| Compound | Symmetry | experiment | Functional | Result |
|---|---|---|---|---|
| CsLi2(OH)3 | P21/m | - | r2SCAN shifted to the HSE06 gap | refractive index at 589 nm (along b) 1.59; refractive index at 589 nm (perpendicular to the ab plane) 1.60; refractive index at 589 nm (along a) 1.61 |
| Li2UGeTe4 | P2/m | - | r2SCAN+rVV10 shifted to the HSE06 gap | refractive index at 589 nm (along b) 2.96; refractive index at 589 nm (at 33° from a) 3.47; refractive index at 589 nm (at 14° from c) 4.21 |
| CdCl2-type CoCl2 | R-3m | refractive index = 1.51 (at 630 nm) | r2SCAN+U+rVV10 shifted to the HSE06 gap | refractive index at 589 nm (across c) 1.94; refractive index at 589 nm (along c) 1.87 |
| H3 K1 Sn1 | P2_1/m | - | r2SCAN shifted to the HSE06 gap | refractive index at 589 nm (at 7° from c) 2.12; refractive index at 589 nm (nearly perpendicular to the bc plane) 2.27; refractive index at 589 nm (along b) 2.40 |
| KOsCl2F6 | Pmmn | - | r2SCAN+rVV10 shifted to the HSE06 gap | refractive index at 589 nm (along a) 1.50; refractive index at 589 nm (along b) 1.60; refractive index at 589 nm (along c) 1.49 |
| Ba3 Cr2 O9 Zr1 | C2 | - | r2SCAN+U shifted to the HSE06 gap | refractive index at 589 nm (at 37° from c) 2.43; refractive index at 589 nm (along b) 2.44; refractive index at 589 nm (at 38° from a) 2.88 |
| Pu1 Se4 Tl1 | P4/nbm | - | r2SCAN+rVV10 shifted to the HSE06 gap | refractive index at 589 nm (across c) 3.16; refractive index at 589 nm (along c) 2.80 |
| Li3PmSm2Te6 | C2/m | - | r2SCAN+rVV10 shifted to the HSE06 gap | refractive index at 589 nm (perpendicular to the ab plane) 3.09; refractive index at 589 nm (along b) 3.34; refractive index at 589 nm (along a) 3.34 |